First-principles data

Q: What does ωB97X-D3(BJ) give for the gas-phase protolysis HfFI3 + HI → HfI4 + HF?
A: The Hf-F distance (reacting bond in the first reactant) is 1.88 Å, the Hf-F Mayer bond order (reacting bond in the first reactant) is 1.08, the Hirshfeld charge on the Hf in the first reactant is 0.55 e, the H-I distance (reacting bond in the second reactant) is 1.61 Å and the H-I Mayer bond order (reacting bond in the second reactant) is 0.99.